DFT results

Formula  Case  Method  Unpaired electrons (charge +3)  Unpaired electrons (charge +2)  Unpaired electrons (charge +1)  Unpaired electrons (charge 0)  Unpaired electrons (charge -1)
carlfriesite (CaTe$_{3}$O$_{8}$)  nitrogen incorporated on the oxygen sublattice, site 8f at 0.1 0.09 0.41  r²SCAN with HSE06 band edges  0.00  1  0.00  1  0.00